We ran DFT (PBEsol) on ordered Ga0.6Al0.4P0.6As0.4 in Imm2 (remark: doubtful) and found that its me* is 0.25 m0.
We ran DFT (r2SCAN) on Ba4PI4Br in C2/m and found that its a is 21.47 angstrom, its b lattice parameter is 4.844 angstrom, its unit-cell edge length c is 9.275 angstrom, its volumetric mass density is 4.168 g/cm³, its ⟨dNN⟩ is 3.349 angstrom and its lattice parameter β (conventional cell) is 105.3 °.
We ran optB88-vdW on ordered AgNa0.5Li0.5ZnSe2 in C222 (lattice parameters set to K2NaLiZn2Se4 values) and found that its average DOS within approximately ±0.2 eV of the Fermi level is 0.129 states/eV per atom.
When ordered Cd0.25Hg0.25Zn0.5Te in P3m1 is calculated with DFT (r2SCAN), the hole effective mass (harmonic mean over directions) is 0.181 m0.